Calculations on a vacancy of Te next to interstitial H in zinc-blende CdTe (space group F-43m) (charge +1, atom: Cd with 3 Te at 2.76 Å, 3.5 Å from the defect) with r2SCAN ΔSCF (remark: such values missed their lab check, which had only other elements) yield a Cd 3d core-level shift relative to the perfect crystal of 0.73 eV, an initial-state component of the cadmium 3d XPS chemical shift, referenced to the defect-free host of 0.65 eV and a core-hole screening component of the cadmium 3d XPS chemical shift vs. the defect-free crystal of 0.08 eV.